Calculations on a complex of a Mg dopant on a Hf site and a Sr dopant on a Hf site in baddeleyite-type HfO2 with HSE (remark: the host may rearrange around Mg_Hf–Sr_Hf(-2)) yield a metastable E(−/2−) - E_VBM of 1.08 eV, a metastable E_CBM - E(−/2−) of 4.61 eV, a metastable E(2−/3−) - E_VBM of 2.31 eV and a metastable E_CBM - E(2−/3−) of 3.38 eV.